According to r2SCAN+rVV10//rev-vdW-DF2, the reaction Ru(dmbd)(CO)3* → Ru(dmbd)(CO)2* + CO* on Ru(10-15) precovered with 11.8 H per nm² (1.69 nm² cell, dmbd: 2,3-dimethylbutadiene) (remark: the same calculation in rev-vdW-DF2 missed its lab check on clean surfaces' barriers; an adsorbed state may be short-lived; it may split as it lands) has an activation barrier from the adsorbed reactant of 0.22 eV.
According to r2SCAN+rVV10//rev-vdW-DF2, the reaction Al(CH3CH(CH2)CH3)(Cp)* → Al(CH3CH(CH2)CH3)* + (Cp)* on Al/Ru-terminated RuAl(110) (remark: the same calculation in rev-vdW-DF2 missed its lab check; an adsorbate's ring lies on the surface, and has nearly left its metal; the slab's lower magnetic state isn't used) has an activation barrier from the adsorbed reactant of 0.14 eV.